Formula & Symmetry & Functional & Remark & Result \\
\hline
BaMnRhP2 & F222 & r2SCAN & - & D(E) averaged from about 0.4 eV below to about 0.4 eV above E$_F$ 0.530 states/eV per atom \\
NbVS$_6$ & No. 2 & LDA & doubtful: it includes the strain energy of another functional's geometry & formation energy -0.9 eV per atom \\